DFT results

formula; symmetry; system; functional; lowest optical-branch frequency at the BZ center (negative for an imaginary mode) [1/cm]
SnGe5Si2; Pmm2; -; PET-OMat-S (machine-learned potential); 67.37
MoNi2Zn; P4/mmm; -; DFT-HSE06; 138.9
Ga2PbBr6; R3; under biaxial strain of -4.5% in the (0001) plane, other dimensions fixed; r2SCAN+D3(BJ); 22.74
HfTiPd; P4/nmm; -; DFT-r2SCAN; 74.45
SrRu2O6; P-31m; -4.5% biaxial strain in the (0001) plane, other dimensions held; DFT (LDA); -54.34
MgRuAl; Pmmm; -; HISS; 149.0
LuCuOS; R-3m; -; DFT-PBEsol; 80.07
Zn4SnSe5; I4/mmm; in the Cd4SnSe5 lattice; DFT-r2SCAN; -118.0
Ni2CuGa; P4/mmm; sheared by +2.25% between the [110] and [001] axes; PET-OMat-S (machine-learned potential); 149.7
Mg4SeTe3; R3m; -; DFT-PBEsol; 29.06
LiTcCl6; C2/m; -; rVV10; 60.95
N2S3O2; C2/c; at 8 GPa; HSE06+D3(BJ); 65.79